DFT results

At the DFT-LDA level, AlBN2 (space group Cm) (+0.5% biaxial strain in the (100) plane) shows a mean atomic volume of 9 Å^3/atom.
At the AM05 level, IrKTe2 (space group P-3m1) shows a mean atomic volume of 28 Å^3/atom.
At the r2SCAN meta-GGA level, GaZn2SrSi (space group I4mm) shows a mean atomic volume of 19 Å^3/atom.
According to DFT (PBEsol), LaRuRhP2 (space group I-4m2) has a mean atomic volume of 17 Å^3/atom.
At the DFT (PBEsol) level, ordered Sr0.5Ca0.5Br (space group R-3m) (uniaxial strain ε = +3% along [1-100]) shows a mean atomic volume of 38 Å^3/atom.
According to r2SCAN meta-GGA, Pb4MgS3Se2 (space group I4mm) has a mean atomic volume of 26 Å^3/atom.
According to MACE-MPA-0 (machine-learned potential), ThLi2Rb2O4 (space group C2/m) has a mean atomic volume of 17 Å^3/atom.
According to HSE06 hybrid DFT, In2BaTe4 (space group I422) has a mean atomic volume of 38 Å^3/atom.